Computed values

r2SCAN+rVV10 predicts that the (100) surface of CdBe₄Te₅ (space group Imm2) has a surface energy of 0.5 J/m2.
r2SCAN+rVV10 predicts that the (100) surface of SnGeSe₄ (space group I-4) has a surface energy of 0.5 J/m2.
r²SCAN predicts that the (101) surface of Ba₃HfSn₂O₉ (space group P4/mmm) has a surface energy of 1.4 J/m2.
GGA-PBEsol predicts that the (110) surface of Zr36SiO36 (space group Cm) has a surface energy of 2.1 J/m2.
r²SCAN predicts that the (001) surface of Zr₂SiAsSe₂ (space group P-4m2) has a surface energy of 0.1 J/m2.
r2SCAN+rVV10 predicts that the (210) surface of Ag₂CdO(CO₃) (space group Pmma) (remark: perhaps lowered by a distortion) has a surface energy of 0.6 J/m2.
r²SCAN gives the (100) surface of Hf₇TaC₈ (space group Fm-3m) a surface energy of 1.8 J/m2.
r²SCAN gives the (133) surface of Mg11Zn4TiS16 (space group Fmm2) (remark: perhaps lowered by a distortion) a surface energy of 0.6 J/m2.